{"formula": "tetragonal Al2Mn2LaC", "sg": "P4/mmm", "xc": "r²SCAN", "free-carrier plasma frequency [eV]": 2.67, "√⟨v_F²⟩ [×10⁵ m/s]": 3.39, "product of electrical resistivity ρ and carrier mean free path λ [×10⁻¹⁶ Ω m²]": 26.4, "lowest free-carrier plasma energy [eV]": 2.37, "largest principal plasma frequency [eV]": 2.80, "ρλ along the most favorable axis [×10⁻¹⁶ Ω m²]": 25.3}
{"formula": "Pd2Cu2Ag7", "sg": "C2/m", "xc": "r²SCAN", "free-carrier plasma frequency [eV]": 6.22, "√⟨v_F²⟩ [×10⁵ m/s]": 9.45, "product of electrical resistivity ρ and carrier mean free path λ [×10⁻¹⁶ Ω m²]": 12.3, "lowest free-carrier plasma energy [eV]": 5.89, "largest principal plasma frequency [eV]": 6.52, "ρλ along the most favorable axis [×10⁻¹⁶ Ω m²]": 11.2}
{"formula": "tetragonal Fe2LaBa2O7", "sg": "I4/mmm", "xc": "r²SCAN+U", "free-carrier plasma frequency [eV]": 1.99, "√⟨v_F²⟩ [×10⁵ m/s]": 5.37, "product of electrical resistivity ρ and carrier mean free path λ [×10⁻¹⁶ Ω m²]": 67.4, "lowest free-carrier plasma energy [eV]": 0.18, "largest principal plasma frequency [eV]": 2.43, "ρλ along the most favorable axis [×10⁻¹⁶ Ω m²]": 45.1}
{"formula": "tetragonal ZnRh2Zr", "sg": "P4/mmm", "xc": "r²SCAN", "free-carrier plasma frequency [eV]": 2.80, "√⟨v_F²⟩ [×10⁵ m/s]": 3.46, "product of electrical resistivity ρ and carrier mean free path λ [×10⁻¹⁶ Ω m²]": 24.7, "lowest free-carrier plasma energy [eV]": 2.70, "largest principal plasma frequency [eV]": 2.85, "ρλ along the most favorable axis [×10⁻¹⁶ Ω m²]": 22.5}
{"formula": "SrIrCu", "sg": "Imma", "xc": "r²SCAN", "free-carrier plasma frequency [eV]": 3.86, "√⟨v_F²⟩ [×10⁵ m/s]": 4.39, "product of electrical resistivity ρ and carrier mean free path λ [×10⁻¹⁶ Ω m²]": 16.0, "lowest free-carrier plasma energy [eV]": 2.84, "largest principal plasma frequency [eV]": 5.24, "ρλ along the most favorable axis [×10⁻¹⁶ Ω m²]": 9.45}
{"formula": "monoclinic ScLa3Sb4", "sg": "P2/c", "xc": "r²SCAN+rVV10", "free-carrier plasma frequency [eV]": 1.34, "√⟨v_F²⟩ [×10⁵ m/s]": 4.67, "product of electrical resistivity ρ and carrier mean free path λ [×10⁻¹⁶ Ω m²]": 132, "lowest free-carrier plasma energy [eV]": 1.30, "largest principal plasma frequency [eV]": 1.41, "ρλ along the most favorable axis [×10⁻¹⁶ Ω m²]": 120}
{"formula": "rhombohedral Ir12BaB6", "sg": "R-3m", "xc": "r²SCAN", "free-carrier plasma frequency [eV]": 2.82, "√⟨v_F²⟩ [×10⁵ m/s]": 2.43, "product of electrical resistivity ρ and carrier mean free path λ [×10⁻¹⁶ Ω m²]": 16.6, "lowest free-carrier plasma energy [eV]": 2.67, "largest principal plasma frequency [eV]": 3.10, "ρλ along the most favorable axis [×10⁻¹⁶ Ω m²]": 16.2}
{"formula": "MgAg3ZnGa", "sg": "P21/m", "xc": "r²SCAN", "free-carrier plasma frequency [eV]": 5.97, "√⟨v_F²⟩ [×10⁵ m/s]": 9.48, "product of electrical resistivity ρ and carrier mean free path λ [×10⁻¹⁶ Ω m²]": 14.1, "lowest free-carrier plasma energy [eV]": 5.39, "largest principal plasma frequency [eV]": 6.61, "ρλ along the most favorable axis [×10⁻¹⁶ Ω m²]": 12.5}
{"formula": "rhombohedral FeMn3W2", "sg": "R-3m", "xc": "r²SCAN", "free-carrier plasma frequency [eV]": 1.65, "√⟨v_F²⟩ [×10⁵ m/s]": 1.40, "product of electrical resistivity ρ and carrier mean free path λ [×10⁻¹⁶ Ω m²]": 27.3, "lowest free-carrier plasma energy [eV]": 1.63, "largest principal plasma frequency [eV]": 1.68, "ρλ along the most favorable axis [×10⁻¹⁶ Ω m²]": 26.8}
{"formula": "cubic SnPdAu2", "sg": "F-43m", "xc": "r²SCAN", "free-carrier plasma frequency [eV]": 7.12, "√⟨v_F²⟩ [×10⁵ m/s]": 9.46, "product of electrical resistivity ρ and carrier mean free path λ [×10⁻¹⁶ Ω m²]": 10.5}
{"formula": "rhombohedral Au2AgMg4", "sg": "R-3m", "xc": "r²SCAN", "free-carrier plasma frequency [eV]": 5.99, "√⟨v_F²⟩ [×10⁵ m/s]": 9.70, "product of electrical resistivity ρ and carrier mean free path λ [×10⁻¹⁶ Ω m²]": 14.2, "lowest free-carrier plasma energy [eV]": 4.82, "largest principal plasma frequency [eV]": 6.50, "ρλ along the most favorable axis [×10⁻¹⁶ Ω m²]": 12.3}
{"formula": "tetragonal YLaGe", "sg": "I4/mmm", "xc": "r²SCAN", "free-carrier plasma frequency [eV]": 2.25, "√⟨v_F²⟩ [×10⁵ m/s]": 3.00, "product of electrical resistivity ρ and carrier mean free path λ [×10⁻¹⁶ Ω m²]": 30.6, "lowest free-carrier plasma energy [eV]": 1.13, "largest principal plasma frequency [eV]": 2.63, "ρλ along the most favorable axis [×10⁻¹⁶ Ω m²]": 22.4}
{"formula": "monoclinic TiZrMnSe4", "sg": "Cm", "xc": "r²SCAN", "free-carrier plasma frequency [eV]": 1.05, "√⟨v_F²⟩ [×10⁵ m/s]": 1.94, "product of electrical resistivity ρ and carrier mean free path λ [×10⁻¹⁶ Ω m²]": 97.2, "lowest free-carrier plasma energy [eV]": 0.75, "largest principal plasma frequency [eV]": 1.17, "ρλ along the most favorable axis [×10⁻¹⁶ Ω m²]": 77.9}
{"formula": "hexagonal In3NiCa3Ge2", "sg": "P-62m", "xc": "r²SCAN", "free-carrier plasma frequency [eV]": 3.15, "√⟨v_F²⟩ [×10⁵ m/s]": 5.86, "product of electrical resistivity ρ and carrier mean free path λ [×10⁻¹⁶ Ω m²]": 30.9, "lowest free-carrier plasma energy [eV]": 3.02, "largest principal plasma frequency [eV]": 3.40, "ρλ along the most favorable axis [×10⁻¹⁶ Ω m²]": 24.9}
{"formula": "orthorhombic PdIr2Mg3GdLa2", "sg": "Amm2", "xc": "r²SCAN", "free-carrier plasma frequency [eV]": 2.87, "√⟨v_F²⟩ [×10⁵ m/s]": 3.42, "product of electrical resistivity ρ and carrier mean free path λ [×10⁻¹⁶ Ω m²]": 22.2, "lowest free-carrier plasma energy [eV]": 2.54, "largest principal plasma frequency [eV]": 3.36, "ρλ along the most favorable axis [×10⁻¹⁶ Ω m²]": 16.3}
{"formula": "rhombohedral Ag8CaTe6", "sg": "R-3", "xc": "r²SCAN+rVV10", "free-carrier plasma frequency [eV]": 2.42, "√⟨v_F²⟩ [×10⁵ m/s]": 3.39, "product of electrical resistivity ρ and carrier mean free path λ [×10⁻¹⁶ Ω m²]": 30.6, "lowest free-carrier plasma energy [eV]": 2.36, "largest principal plasma frequency [eV]": 2.45, "ρλ along the most favorable axis [×10⁻¹⁶ Ω m²]": 29.7}
{"formula": "monoclinic Ga2RuY8", "sg": "C2/m", "xc": "r²SCAN", "free-carrier plasma frequency [eV]": 1.80, "√⟨v_F²⟩ [×10⁵ m/s]": 2.29, "product of electrical resistivity ρ and carrier mean free path λ [×10⁻¹⁶ Ω m²]": 37.4, "lowest free-carrier plasma energy [eV]": 1.62, "largest principal plasma frequency [eV]": 2.00, "ρλ along the most favorable axis [×10⁻¹⁶ Ω m²]": 31.6}
{"formula": "monoclinic Ga2IrSr8", "sg": "C2/m", "xc": "r²SCAN", "free-carrier plasma frequency [eV]": 1.68, "√⟨v_F²⟩ [×10⁵ m/s]": 2.18, "product of electrical resistivity ρ and carrier mean free path λ [×10⁻¹⁶ Ω m²]": 41.8, "lowest free-carrier plasma energy [eV]": 1.34, "largest principal plasma frequency [eV]": 2.11, "ρλ along the most favorable axis [×10⁻¹⁶ Ω m²]": 27.5}
{"formula": "Sr13Al6Si8O", "sg": "C2/m", "xc": "r²SCAN", "free-carrier plasma frequency [eV]": 1.54, "√⟨v_F²⟩ [×10⁵ m/s]": 3.23, "product of electrical resistivity ρ and carrier mean free path λ [×10⁻¹⁶ Ω m²]": 74.0, "lowest free-carrier plasma energy [eV]": 0.33, "largest principal plasma frequency [eV]": 2.47, "ρλ along the most favorable axis [×10⁻¹⁶ Ω m²]": 30.8}
{"formula": "tetragonal RuMnBiO6", "sg": "P4_2nm", "xc": "r²SCAN+U", "free-carrier plasma frequency [eV]": 0.87, "√⟨v_F²⟩ [×10⁵ m/s]": 2.29, "product of electrical resistivity ρ and carrier mean free path λ [×10⁻¹⁶ Ω m²]": 159, "lowest free-carrier plasma energy [eV]": 0.80, "largest principal plasma frequency [eV]": 1.00, "ρλ along the most favorable axis [×10⁻¹⁶ Ω m²]": 115}
{"formula": "monoclinic Ni3Cu2Se8", "sg": "C2/m", "xc": "r²SCAN", "free-carrier plasma frequency [eV]": 2.86, "√⟨v_F²⟩ [×10⁵ m/s]": 3.80, "product of electrical resistivity ρ and carrier mean free path λ [×10⁻¹⁶ Ω m²]": 24.9, "lowest free-carrier plasma energy [eV]": 2.29, "largest principal plasma frequency [eV]": 3.33, "ρλ along the most favorable axis [×10⁻¹⁶ Ω m²]": 20.2}
{"formula": "orthorhombic Sn2InRh2", "sg": "Pmmn", "xc": "r²SCAN", "free-carrier plasma frequency [eV]": 4.15, "√⟨v_F²⟩ [×10⁵ m/s]": 5.67, "product of electrical resistivity ρ and carrier mean free path λ [×10⁻¹⁶ Ω m²]": 18.3, "lowest free-carrier plasma energy [eV]": 3.30, "largest principal plasma frequency [eV]": 4.54, "ρλ along the most favorable axis [×10⁻¹⁶ Ω m²]": 15.6}
{"formula": "orthorhombic Co5CaSi3", "sg": "Cmcm", "xc": "r²SCAN", "free-carrier plasma frequency [eV]": 2.88, "√⟨v_F²⟩ [×10⁵ m/s]": 3.21, "product of electrical resistivity ρ and carrier mean free path λ [×10⁻¹⁶ Ω m²]": 20.4, "lowest free-carrier plasma energy [eV]": 2.33, "largest principal plasma frequency [eV]": 3.68, "ρλ along the most favorable axis [×10⁻¹⁶ Ω m²]": 12.7}
{"formula": "tetragonal Zn2AuBaP", "sg": "I4mm", "xc": "r²SCAN", "free-carrier plasma frequency [eV]": 4.12, "√⟨v_F²⟩ [×10⁵ m/s]": 7.56, "product of electrical resistivity ρ and carrier mean free path λ [×10⁻¹⁶ Ω m²]": 22.9, "lowest free-carrier plasma energy [eV]": 1.87, "largest principal plasma frequency [eV]": 4.87, "ρλ along the most favorable axis [×10⁻¹⁶ Ω m²]": 16.5}
{"formula": "orthorhombic Al2Mn", "sg": "Pnma", "xc": "r²SCAN", "free-carrier plasma frequency [eV]": 2.46, "√⟨v_F²⟩ [×10⁵ m/s]": 2.99, "product of electrical resistivity ρ and carrier mean free path λ [×10⁻¹⁶ Ω m²]": 26.0, "lowest free-carrier plasma energy [eV]": 2.22, "largest principal plasma frequency [eV]": 2.70, "ρλ along the most favorable axis [×10⁻¹⁶ Ω m²]": 22.0}
{"formula": "monoclinic La4PCl5", "sg": "C2/m", "xc": "r²SCAN+rVV10", "free-carrier plasma frequency [eV]": 2.05, "√⟨v_F²⟩ [×10⁵ m/s]": 3.50, "product of electrical resistivity ρ and carrier mean free path λ [×10⁻¹⁶ Ω m²]": 49.1, "lowest free-carrier plasma energy [eV]": 0.69, "largest principal plasma frequency [eV]": 3.36, "ρλ along the most favorable axis [×10⁻¹⁶ Ω m²]": 19.6}
{"formula": "rhombohedral AlAu4Ag2Y", "sg": "R-3m", "xc": "r²SCAN", "free-carrier plasma frequency [eV]": 5.92, "√⟨v_F²⟩ [×10⁵ m/s]": 9.44, "product of electrical resistivity ρ and carrier mean free path λ [×10⁻¹⁶ Ω m²]": 13.7, "lowest free-carrier plasma energy [eV]": 5.24, "largest principal plasma frequency [eV]": 6.23, "ρλ along the most favorable axis [×10⁻¹⁶ Ω m²]": 12.7}
{"formula": "Pd2Au", "sg": "Immm", "xc": "r²SCAN", "free-carrier plasma frequency [eV]": 6.03, "√⟨v_F²⟩ [×10⁵ m/s]": 4.53, "product of electrical resistivity ρ and carrier mean free path λ [×10⁻¹⁶ Ω m²]": 8.23, "lowest free-carrier plasma energy [eV]": 5.78, "largest principal plasma frequency [eV]": 6.18, "ρλ along the most favorable axis [×10⁻¹⁶ Ω m²]": 7.00}
{"formula": "hexagonal Sn2IrSc6", "sg": "P-62m", "xc": "r²SCAN", "free-carrier plasma frequency [eV]": 2.38, "√⟨v_F²⟩ [×10⁵ m/s]": 2.68, "product of electrical resistivity ρ and carrier mean free path λ [×10⁻¹⁶ Ω m²]": 26.1, "lowest free-carrier plasma energy [eV]": 1.57, "largest principal plasma frequency [eV]": 3.48, "ρλ along the most favorable axis [×10⁻¹⁶ Ω m²]": 13.7}
{"formula": "monoclinic BiCuY4", "sg": "P2_1/m", "xc": "r²SCAN", "free-carrier plasma frequency [eV]": 1.60, "√⟨v_F²⟩ [×10⁵ m/s]": 2.17, "product of electrical resistivity ρ and carrier mean free path λ [×10⁻¹⁶ Ω m²]": 45.2, "lowest free-carrier plasma energy [eV]": 1.56, "largest principal plasma frequency [eV]": 1.67, "ρλ along the most favorable axis [×10⁻¹⁶ Ω m²]": 42.4}
{"formula": "tetragonal Zr5Si2Bi", "sg": "I4/mcm", "xc": "r²SCAN", "free-carrier plasma frequency [eV]": 2.42, "√⟨v_F²⟩ [×10⁵ m/s]": 2.39, "product of electrical resistivity ρ and carrier mean free path λ [×10⁻¹⁶ Ω m²]": 22.0, "lowest free-carrier plasma energy [eV]": 2.30, "largest principal plasma frequency [eV]": 2.64, "ρλ along the most favorable axis [×10⁻¹⁶ Ω m²]": 17.4}
{"formula": "tetragonal GaPd4Mg3", "sg": "I4/mmm", "xc": "r²SCAN", "free-carrier plasma frequency [eV]": 6.61, "√⟨v_F²⟩ [×10⁵ m/s]": 7.88, "product of electrical resistivity ρ and carrier mean free path λ [×10⁻¹⁶ Ω m²]": 9.72, "lowest free-carrier plasma energy [eV]": 6.19, "largest principal plasma frequency [eV]": 7.37, "ρλ along the most favorable axis [×10⁻¹⁶ Ω m²]": 9.23}